Computed values

| crystal | space group | case | functional | remark | result |
|---|---|---|---|---|---|
| clean Ge(001)-2×1 | - | band of the umbrella of CH3 bonded to Si (one mode per cell) at the reacting site after the step SiH3CH3(g) → SiH2CH3* + H* (at the two atoms of one dimer (bare Ge and bare Ge)), 2.6 nm² cell | r2SCAN+rVV10 | the product may have lower forms | harmonic wavenumber 1262 cm-1; harmonic wavenumber with D in place of H 990 cm-1 |
| (0001) surface of β-Si3N4 bearing 6.0 NH2 and 6.0 NH per square nanometer | - | band of the Si-N stretch of NH2 bonded to Si (mixed with the motion of the slab's own bonds; 6 modes per cell) at the reacting site before the step N-MoF5* + N2H4 → N-MoF4(NHNH2)* + HF (earlier: MoF6 binds at N-H and loses F as HF; one surface proton had also moved), 1.5 nm² cell | rev-vdW-DF2 | - | mean length of the stretching bonds 1.726 Å |
| (111) BaF2 | - | reaction BaCl* + F* + SiCl4(g) → BaCl2* + SiFCl3(g) at a top Ba atom (originally bonded to 7 F), 1.48 nm² cell | RPBE//r2SCAN+rVV10 | not checked against measurements | reaction energy of the ligand's uptake -0.50 eV |
| monoclinic ZrO2 | P21/c | Ge on Zr's site next to Ti on Zr's site, charge +1, spin 1/2, about C1 symmetry, nucleus: O with 3 Zr at 2.06 to 2.16 Å, 2.78 Å from the atom with the most spin | HSE06 | a lower, rearranged state exists | principal ¹⁷O hyperfine value (smallest in size) -0.02 MHz; principal ¹⁷O hyperfine value (middle in size) 0.09 MHz; principal ¹⁷O hyperfine value (largest in size) -14.6 MHz; core-polarization part of the isotropic ¹⁷O hyperfine coupling 3.93 MHz |
| amorphous InZnO_x (In/Zn = 1/5) | - | Zn atom (neighbours O at 1.95, 1.96 and 2.04 Å; H at 1.68 Å; nearest metal Zn at 2.97 Å; 1.68 Å from the defect) at an O vacancy holding two H (charge +2; as one H on metal and a hydroxyl; the missing O was bonded to 2 In and 2 Zn; nearest metals Zn at 1.8 Å, In at 2.4 Å, In at 2.4 Å, Zn at 2.8 Å and Zn at 3.6 Å) | LAK on r2SCAN geometries | such values missed their lab check; a learned potential made the glass | quadrupole coupling C_Q of ⁶⁷Zn 15.7 MHz; field-gradient asymmetry η 0.51 |
| amorphous Ga-Zn oxide (Ga:Zn = 2:1) | - | Ga atom (bonded to 5 O; to 4 O without the defect; 2.43 Å from the defect) at interstitial H (charge -1; as a hydroxyl; nearest metals Ga at 2.4 Å, Ga at 2.4 Å, Ga at 2.7 Å, Zn at 2.8 Å and Ga at 3.1 Å) | HSE06 on r2SCAN geometries | such values missed their lab check; a learned potential made the glass; metals trap two of the electrons; includes a lasting rearrangement of the glass | quadrupole coupling C_Q of ⁷¹Ga -11.9 MHz |
| α-Al2O3 | - | Y-Zn pair (Y(Al)–Zn(Al)), charge +1, spin 1, about C1 symmetry, nucleus: O with 4 Al at 1.88 to 2.04 Å, 2.45 Å from the atom with the most spin | PBEsol on HSE06 geometries | - | isotropic ¹⁷O hyperfine coupling a -6.60 MHz; axial ¹⁷O hyperfine coupling b (A∥ = a + 2b) -13.3 MHz; quadrupole coupling eQVzz/h of ¹⁷O -1.17 MHz; net spin on the atom (in its Voronoi cell) 0.164 electrons |
| amorphous In-Zn oxide (In:Zn = 1:2) | - | In atom (bonded to 6 O at 2.00 to 2.48 Å), defect-free, quenched sample 6 | r2SCAN with semicore states | such values missed their lab check, which had only other elements; a learned potential made the glass | quadrupole coupling C_Q of ¹¹⁵In -360 MHz |
| AlN | - | Be-C pair (Be(Al)–C(N)), in its lowest form at each charge | HSE06 | the pair may not be bound; not checked against measurements | lowest principal value of the elastic dipole (positive if it expands the crystal) (charge -2, Fermi level at the valence band top) -11.9 eV; middle principal value of the elastic dipole (positive if it expands the crystal) (charge -2, Fermi level at the valence band top) 9.2 eV; highest principal value of the elastic dipole (positive if it expands the crystal) (charge -2, Fermi level at the valence band top) 9.5 eV |
| initially bare Al(111), then modified (added Cl: 7.3 per nm²) | - | recoil ejection of AlCl from the surface, kick along the outward normal to the group fragment of 1 Al and 1 Cl as a whole with ligands that it shared with its neighbours, which has 8 Al-Al and 1 Cl-Al bonds to the surface and whose Al lies 5.72 Å below the highest atom, 0.83 nm² cell at 0 K | r2SCAN+rVV10 on r2SCAN geometries | the same calculation in r2SCAN missed its lab check on differences between elements' cohesive energies | frozen-atom removal energy (to take neutral fragment of 1 Al and 1 Cl far away with every atom frozen) 2.95 eV |
| otherwise clean Si0.5Ge0.5(001)-(2×1) strained to the Si lattice constant (−2.0%) | - | reaction BCl2* → BCl* + Cl* (decomposition of an adsorbed fragment; the group's Cl moves to a surface Si atom that is two bonds from its site, and its B atom bonds to a surface Ge atom that is two bonds from its site) at the two atoms of one dimer (Si-BCl2 and Si-Cl), 2.36 nm² cell | r2SCAN+rVV10 | not checked against measurements; a state with two lone dangling bonds may have a lower, spin-polarized form; one random arrangement of the alloy | reaction energy 0.15 eV |
| AlAs | F-43m | interstitial Zn at the As core of the 30° Shockley partial, Burgers vector 1/6⟨112⟩, line along ⟨110⟩, glide plane (111), core structure: glide set, with its core atoms paired along the line, one defect per 16.1 Å of line | r²SCAN | not checked against measurements | transition level above the bulk valence band (+2/0, in the bulk) 1.06 eV |
| aqueous reaction Si(CH3)3-OH + H2O (Si–O cleavage, low-k organosilicate cluster model) | - | 3 further explicit waters, in pure water, direct path with no adduct | PBE0-D3(BJ)/SMD//B3LYP-D4 | this method missed its lab check; the change with temperature is unreliable | log10 of the Eyring rate per bond in s⁻¹ (80 °C, in pure water) -11.3; log10 of the Eyring rate per bond in s⁻¹ (160 °C, in pure water) -8.4 |
| TiAl | P4/mmm | L10 structure, in uniaxial strain normal to (001), lateral lattice held | r²SCAN | run without spin, though a magnetic state lies lower at the highest stress; past the first instability in r2SCAN | volume change (at 24% tensile strain) 24.0 %; volume change (at 27% tensile strain) 27.0 %; volume change (at 30% tensile strain) 30.0 %; volume change (at 33% tensile strain) 33.0 %; volume change (at 36% tensile strain) 36.0 %; volume change (at 39% tensile strain) 39.0 % |
| parallel bilayer of GaSe-type AlS on HfS2 sliding from AbC AbbA to AbC BccB stacking | - | sites lettered from the bottom, anions in capitals, strained to a common lattice | LDA | not checked against measurements | lattice constant 3.538 Å; change in the electrostatic potential step (vacuum above minus below) -79.5 mV; switchable 2D polarization (half the magnitude of the change in the vertical dipole per area) 0.352 pC/m; sliding barrier (out of AbC AbbA stacking) 22.63 meV per unit cell; sliding barrier per area (out of AbC AbbA stacking) 2.088 meV/Å²; sliding barrier (out of AbC BccB stacking) 4.70 meV per unit cell |
| β-Ga2O3 | C2/m | Pd-on-Ga substitution, on the Ga site with 6 O neighbours at a mean 2.00 Å, net spin 0 μB at charge +1 and 1 μB at charge 0 | DD-r2SCAN | the host also self-traps holes; such values missed their lab check | emission width at 0 K (hole capture at charge 0) 0.59 eV |